Computed values

Calculations on a defect pair of substitutional Zn and substitutional Zn (Zn<sub>Si</sub>–Zn<sub>Si</sub>) in c-Si (charge 0, spin 1, about D3d symmetry, nucleus: Si with 3 Si at 2.34 to 2.36 Å and 1 Zn at 2.38 Å, with the most spin, mean of 6 alike) with r2SCAN on HSE06 geometries (remark: the ground state is unsure; probably depends on the cell's size) yield a net spin on the atom (in its Voronoi cell) of 0.101 electrons.